First-principles data

At the vdW-DF3-opt2 level, PdV (space group Pnma) shows a density of states N(E) averaged over approximately E_F ± 0.4 eV of 1.294 states/eV per atom.
At the MS0 level, Hf2Ge (space group I4/mcm) shows a density of states N(E) averaged over approximately E_F ± 0.4 eV of 0.420 states/eV per atom.
According to HSE06, MgPt3Ga3 (space group R-3) has a density of states N(E) averaged over approximately E_F ± 0.4 eV of 0.216 states/eV per atom.
According to rev-vdW-DF2, neutral Li_i in ZnSrLiF6 (space group P312) (27-atom cell) has a density of states N(E) averaged over approximately E_F ± 0.4 eV of 0.581 states/eV per atom.